First-principles data

LiPr2Se3H (space group Immm) by DFT-HSE06 → largest on-site spin moment 1.991 Bohr magnetons